Simulation summary

formula, symmetry, measured, functional, formation energy from the elements [eV atom⁻¹]
Sn2Te3, "R-3m, No. 166", -, r²SCAN+rVV10, -0.23
Fe2O9S2, "C2/m, No. 12", -, r²SCAN+U, -1.61
Fe5Co, P-3m1, -, r2SCAN, -0.08
cubic BiAuCa, -, -, r2SCAN, -0.81
RhRbP, "P4/nmm, No. 129", -, r2SCAN, -0.72
Ta2PdAl3, P63/mmc, -, r2SCAN, -0.58
trinickel boride (Ni3B), "Pnma, No. 62", "formation enthalpy = -88.9 kJ/mol (orthorhombic, 298 K)", r2SCAN, -0.24
Co4ZrB4, "P4_2/n, No. 86", -, r2SCAN, -0.45